Computed values

Task: estimate the G0W0 from r2SCAN (with r2SCAN's spin-orbit coupling added) result for orthorhombic Ga2 O4 Pb1 in Ama2.
Answer: calculated minimum direct band gap (G0W0+SOC) 5.43 eV and calculated energy of the minimum direct gap above Eg in G₀W₀ with SO coupling 0.03 eV

Q: What does G0W0 from r2SCAN (with r2SCAN's spin-orbit coupling added) give for kesterite Ag2ZnGeS4 in I-4?
A: The calculated minimum direct band gap (G0W0+SOC) is 2.20 eV and the calculated energy of the minimum direct gap above Eg in G₀W₀ with SO coupling is 0.00 eV.

Task: estimate the G0W0 from r2SCAN (with r2SCAN's spin-orbit coupling added) result for orthorhombic Mg4 S1 Te3 in Pmm2.
Answer: calculated minimum direct band gap (G0W0+SOC) 3.44 eV and calculated energy of the minimum direct gap above Eg in G₀W₀ with SO coupling 0.00 eV

Q: What does G0W0 from r2SCAN (with r2SCAN's spin-orbit coupling added) give for Zn2SnGeP4 in I-4?
A: The calculated minimum direct band gap (G0W0+SOC) is 1.98 eV and the calculated energy of the minimum direct gap above Eg in G₀W₀ with SO coupling is 0.07 eV.